Computed values

Zr3TiO8 in I-42m, No. 121, under biaxial strain of +1.5% in the (001) plane | MACE-MPA-0 (machine-learned potential) | energy relative to the unstrained structure: 7.246 meV per atom | average in-plane stress (tensile positive): 6.613 GPa
Pb3S2Se in P-3m1, No. 164, under uniaxial strain of -0.75% in the [0001] direction | SevenNet-0 (machine-learned potential) | energy relative to the unstrained structure: 0.171 meV per atom | uniaxial tensile stress (negative in compression): -0.258 GPa
ZrS2, sheet, biaxial in-plane strain ε = +0.75% | DFT (PBEsol) | energy relative to the unstrained structure: 1.124 meV per atom | average in-plane stress σ_2D (+ tensile, − compressive): 0.682 N/m
K2PO3F in Pnma, No. 62, under uniaxial strain of -1.2% in the [100] direction | PET-OMat-S (machine-learned potential) | energy relative to the unstrained structure: 0.258 meV per atom | uniaxial tensile stress (negative in compression): -0.410 GPa